Calculated properties

* third transition state in the aqueous cleavage of the Ti-O bond of Ti(OH)3-OSi(OH)3 (a cluster model of a silicate of Ti) by HF2⁻, 3 further explicit waters, etchant at 1 mol/L, a path on which the metal first binds the new group; at this point: H transfer: B3LYP-D4/C-PCM length of the Ti–O bond to the leaving group 2.088 angstrom, magnitude of the imaginary vibrational frequency 641 cm⁻¹
* intermediate that forms when the F⁻ ion cleaves the Ti–O bond of an aqueous Ti(OH)₃-OTi(OH)₃ cluster representing TiO₂, 1 further explicit water, etchant at 1 mol/L, a path on which the metal first binds the new group; at this point: with the bond whole and a new group other than water on the metal: B3LYP-D4/C-PCM length of the Ti–O bond to the leaving group 1.864 angstrom, new Ti–F bond length 1.848 angstrom, angle between the newly formed bond and the leaving-group bond 109 deg
* second intermediate in the cleavage of the Ti–O bond of the TiO₂ cluster model Ti(OH)₃-OTi(OH)₃ by HF₂⁻ in aqueous solution, 4 further explicit waters, etchant at 1 mol/L, a path on which the metal first binds the new group; at this point: with the bond whole and a new group other than water on the metal: B3LYP-D4/C-PCM length of the Ti–O bond to the leaving group 1.747 angstrom